First-principles data

Pt-Pd-Ga compound PtPd₂Ga [P4/mmm]
functional: DFT-PBEsol
frequency of the lowest Γ-point optical mode (negative values denote imaginary frequencies): 105.0 cm-1

CsK₂Cr₃Te₆ (cesium potassium chromium telluride) [C2/m], FM state
functional: SCAN0
total magnetic moment per atom: 0.8 μ_B/atom

Si₃C₂Sn [P3m1], +0.75% (0001) biaxial strain
functional: MACE-MPA-0 (machine-learned potential)
strain energy Es: 0.978 meV atom⁻¹
mean biaxial stress (tension positive): 1.351 GPa

Hf-Zr-Fe compound HfZrFe₇ [Cm]
functional: SCAN+rVV10
calculated Eg: 0.0 eV

Sr4SeTe3 [Cmmm], +1.2% uniaxial strain along [100]
functional: GLLB-SC
reciprocal of the direction-averaged inverse hole effective mass: 0.492 m_e

Rb₂CdGeSe₄ [I-4], shear strain of +4.5% between the [100] and [001] directions
functional: DFT-r2SCAN
reciprocal of the direction-averaged inverse hole effective mass: 0.797 m_e
strain energy Es: 2.024 meV atom⁻¹
shearing stress (τ): 0.449 GPa

HgZn4SSe4 [R3m]
functional: MVS
calculated Eg: 1.6 eV

YScAl₄N₆ (yttrium scandium aluminum nitride) [Pm], uniaxially strained by +1.2% along [001]
functional: DFT-PBEsol
reciprocal of the direction-averaged inverse hole effective mass: 0.437 m_e
strain energy Es: 1.993 meV atom⁻¹
σ (uniaxial, tension positive): 5.511 GPa

ZrFe2Sb [P63/mmc]
functional: PET-OMat-S (machine-learned potential)
remark: not the ground state; without LO-TO splitting
highest-frequency Γ mode without LO–TO splitting: 236 cm-1

Zn₃Mg₃Se₂Te₄ [Cm]
functional: SevenNet-l3i5 (machine-learned potential)
Voigt–Reuss–Hill shear modulus: 16.01 GPa
Hill Young's modulus EH: 42.50 GPa
Poisson's ratio (Voigt–Reuss–Hill average): 0.328
polycrystalline longitudinal sound velocity: 3.783 km s⁻¹
transverse acoustic velocity vT in polycrystalline form: 1.915 km s⁻¹
elastic Debye temperature θD: 206.3 K

BaSrY₂O₅ (barium strontium yttrium oxide) [P-1], P-1 site ordering, fraction of unlike pairs = 100%
functional: DFT-r2SCAN
average electron effective mass: 0.74 m_e

FrAg₂CuTe₂ (francium silver copper telluride) [C2/m]
functional: GAM
remark: doubtful: it relaxed to a cell whose proportions differ from the given one's by over 8%
heat of formation: -0.3 eV atom⁻¹